DFT results

1. the reaction CH3NC(CH2)NCH3* → CH3NCNCH3* + CH2* on Si-terminated CoSi2(111) precovered with 5.4 Cl per nm², 1.12 nm² cell: r2SCAN+rVV10//rev-vdW-DF2 (remark: not checked against measurements; the surface itself rearranges; the layer rearranges into a lower form than its reference; the layer has a lower arrangement that the search missed) reaction energy with each species adsorbed separately -0.39 eV
2. tetragonal HfO2, Sn-on-Hf substitution (Sn(Hf)): DD-RSH-CAM (remark: a further charge may be stable) maximum stable charge state 0.00 e, lowest stable net charge -2 e
3. F-43m GaP with [Si_P] = 1.5×10²¹ cm⁻³ (6.25% of P sites), periodic neutral impurities, r2SCAN lattice of the undoped host, spin-orbit coupling neglected: HSE06 on r2SCAN geometries (remark: not checked against measurements) spectral weight of the unfolded band at the Fermi surface 70 %, silicon admixture in the band at the Fermi energy 10 %, projected weight of the undoped band on the atom to be replaced, at the Fermi surface 4.5 %
4. aqueous conversion of [Cu(NO3)(OH)(H2O)4] (octahedral, doublet, ligand bound by 1 O) to [Cu(NO3)(OH)(H2O)3] (square pyramidal, doublet, ligand bound by 1 O), balanced by liquid water; ligand, in any protonation state: nitrate: ωB97M-V/SMD//B3LYP-D4 with no outer waters (remark: not checked against measurements) ΔG°(25 °C) -10.6 kJ mol⁻¹
5. Nb-doped 2H-MoTe2 (P63/mmc) with 2% of Mo sites substituted (2.6×10²⁰ cm⁻³), bulk layered material, ordered neutral dopants, lattice constants fixed at pristine r2SCAN+rVV10 values, SOC neglected: LAK on r2SCAN+rVV10 geometries (remark: not checked against measurements) M_rms·V_cell for dopant scattering of holes (q = 1.08 Å⁻¹, states 0.10 eV from Ev) 23 eV Å³
6. extra Ag atom in organosilicate glass (SiCOH) with one methyl group to three Si, for q = 0, averaged over cells with only the lowest-energy site of each counted: r2SCAN+rVV10 on r2SCAN geometries (remark: not checked against measurements; the glass is a bond-switching model) formation energy in the Ag-rich limit (bulk Ag reference) 2.65 eV, incorporation energy relative to an isolated Ag atom -0.52 eV
7. additional He atom in a-TaN, mean of the per-cell values: r²SCAN (remark: not checked against measurements; one hop may have a higher saddle; an unconverged hop may be higher; the chain of hops may not join up in DFT; a learned potential made the glass) zero-point correction to the activation energy of permeation (from He gas) 0.10 eV, zero-point vibrational correction to Ea for diffusion 0.03 eV
8. SiO2(101) (α-cristobalite, 4.9 single silanols/nm²), band of the bend of OH bonded to Si (mixed with the Si-O stretch of OH bonded to Si; motion of the slab's own bonds; the 2nd highest in wavenumber of 3 such; one mode per cell) at the reacting site before the step Hf-O-H* + TiCl4 → Hf-O-TiCl3* + HCl (earlier: HfCl4 binds at O-H and loses Cl as HCl, then H2O replaces the grafted group's Cl with OH, releasing HCl (three times)), cell area 1.6 nm²: rev-vdW-DF2 (remark: such values missed their lab check in r2SCAN+rVV10) vibrational frequency in the harmonic approximation 977 cm-1